DFT results

Within PET-OMat-S (machine-learned potential), Nb2CoAlS2 [Pm] is found to have a lowest optical phonon at the zone centre (negative if imaginary) of 125.6 cm⁻¹.
WZ indium(III) phosphide ([0001] axis strained uniaxially by +2%) was studied in r2SCAN+D4, where its lowest optical phonon at the zone centre (negative if imaginary) equals 55.08 cm⁻¹.
CuAl2 [P-3m1] (on the lattice of NiAl2) was studied in PBEsol, where its lowest optical phonon at the zone centre (negative if imaginary) equals 170.6 cm⁻¹.
orthorhombic SbNbO₄ [Pna2₁] was studied in r²SCAN, where its lowest optical phonon at the zone centre (negative if imaginary) equals 44.72 cm⁻¹, its mean electronic relative permittivity equals 5.619 and its long-wavelength refractive index (mean over directions) equals 2.370. Measurements on it find a refractive index of 2.3977 (stibiocolumbite, at 589 nm, least principal value, natural mineral, may contain Ta).